At the LAK on r2SCAN geometries level, an O atom (bonded to 3 Ga at 1.83 to 2.02 Å) in glassy Ga2O3 (defect-free, quenched sample 1) (remark: such values missed their lab check; a learned potential made the glass) shows a nuclear quadrupole coupling constant C_Q of ¹⁷O of 4.61 MHz.

At the rev-vdW-DF2 level, Ni/Si-terminated NiSi(111) with adsorbed CH3CH2CH2CH2 shows a minimum bond length from adsorbed-species carbon to surface silicon of 1.91 Å and a longest intra-adsorbate C-C bond length of 1.53 Å.

At the RPBE//r2SCAN+rVV10 level, the ligand transfer O* + SOCl2 → O-SOCl* + Cl*, which hands Cl to a top W atom (originally bonded to 5 O) on unmodified (001) face of monoclinic-phase WO3 (1.08 nm² cell) (remark: not checked against measurements; other bonds change too) shows an E_b,rev of 0.15 eV.

At the rev-vdW-DF2 level, Cl* + Si2H6* → HCl* + SiH3SiH2* on Si-terminated Mo3Si(110) (remark: this method missed its lab check; an adsorbate has partly split) shows an activation energy relative to the separately adsorbed reactants of 0.47 eV.

At the rev-vdW-DF2 level, an adatom of Ge on free-standing monolayer GeS (puckered) shows a charge state with the lowest formation energy at midgap E_F of 0.00 e.

According to harmonic transition-state theory on optB88-vdW//rev-vdW-DF2, ligand dissociation (Al(CH3CH(CH2)CH3)3Cl* → Al(CH3CH(CH2)CH3)2Cl* + CH3CH(CH2)CH3*) on the Al/Rh termination of RhAl(110) (remark: the same calculation in rev-vdW-DF2 missed its lab check on barriers; an adsorbate has partly split) has a log10 of the reverse rate constant in s⁻¹ at 300 °C, per site at unit coverages of 1.6.

At the PBEsol + Kubo-Greenwood level, Ta60Si15N25 as a non-crystalline solid (melt-quenched, atoms at rest) (remark: the same calculation in r2SCAN missed its lab check on glasses; a learned potential made the glass) shows a residual (temperature-independent) part of the resistivity of 190 μΩ cm.

At the r2SCAN-D4//ωB97X-D3(BJ) level, the gas-phase dissociative electron attachment e⁻ + MeCN → CH2CN + H⁻ (parent molecule: acetonitrile) (remark: not checked against measurements) shows a thermochemical threshold E_th(0 K) of 3.11 eV.

At the HSE06 hybrid DFT level, Zn on Hf's site in HfZrO4 [Pc] (an ordered alloy, in its lowest form at each charge) (remark: a doubtful state; not checked against measurements) shows a (2−/0) CTL above the VBM of 1.41 eV, a pressure derivative of the (0/-2) level position above the valence-band maximum of -4 meV/GPa and a shift per unit pressure of the (0/-2) trap depth measured from the conduction band edge, E_C − E_T of 15 meV/GPa.

At the rev-vdW-DF2 level, Hdmap adsorbed on Ni(111) (Hdmap: 1-dimethylamino-2-propanol) shows a minimum bond length from adsorbed-species nitrogen to surface nickel of 2.14 Å, an intra-adsorbate C–C bond length of 1.52 Å, a C-O bond length of the adsorbed species of 1.43 Å and a longest C–N bond in the adsorbed species of 1.50 Å.

At the r2SCAN ΔSCF on HSE06 geometries level, a Si atom (bonded to 3 Si at 2.35 to 2.37 Å; 0.0 Å from the defect's centre; 0.6 Å into the Si from the interface) at a Si dangling bond (backed by three Si, a centre of the Pb family) (charge -1; 0.6 Å into the Si from the interface) in a stack of SiO2 on Si(110) (remark: atoms' shifts narrowly missed their lab check; one small model of the interface; the frozen core made Si's shifts 12% too large in test molecules) shows a Si 2p chemical shift relative to the same atom in the absence of the defect of -1.55 eV.

At the r2SCAN+rVV10//rev-vdW-DF2 level, Mo((CH3)3CN)2(CH3NCH2)(N(CH3)2) adsorbed on Mo(111) (remark: the same calculation in rev-vdW-DF2 missed its lab check) shows a ΔE_f [Mo(s), CH4(g), NH3(g), H2(g) reference] of 6.19 eV.

At the r2SCAN+rVV10//rev-vdW-DF2 level, breakdown of Ir(CH2CHCH2)(CO) already adsorbed on Al/Ir-terminated IrAl(110) into Ir(CO)* and CH2CHCH2* (remark: this method puts whole depositions too far uphill) shows a reaction energy at infinite separation of the adsorbed species of 0.45 eV.

According to LDA + Kubo-Greenwood on PBEsol geometries, randomly placed Ta vacancies in cubic TaN [Fm-3m] (5.8 per 100 lattice sites, or 12% of the Ta sites, atoms at rest, averaged over directions) (remark: not checked against measurements; the perfect host distorts too; part may come from the host's own distortion) has an electrical resistivity in the T → 0 limit of 98.2 μΩ cm and a concentration-normalised residual resistivity of the defects of 17 μΩ cm per % of sites.

According to HSE06 hybrid DFT, an In atom (bonded to 5 O at 2.08 to 2.20 Å; 2.2 Å from the defect's centre; 2.4 Å into the amorphous In3GaZn2O8 from the interface) at an O vacancy (charge 0; 1.6 Å into the amorphous In3GaZn2O8 from the interface) in a stack of amorphous In3GaZn2O8 capped with amorphous HfO2 (remark: one small model of the interface) has a ground-state In partial charge from intrinsic atomic orbitals of 0.93 e.

According to B3LYP-D4/C-PCM, the intermediate in the aqueous cleavage of the Si-Br bond of SiH(SiH3)2-Br (a cluster model of silicon after a halogen's etch) by F⁻ (3 further explicit waters, etchant at 1 mol/L, associative path; at this point: adduct) has a r(Si–Br_leaving) of 2.984 Å, an interatomic distance between Si and F in the new bond of 1.704 Å and an entering group–reaction centre–leaving group bond angle of 177 degrees.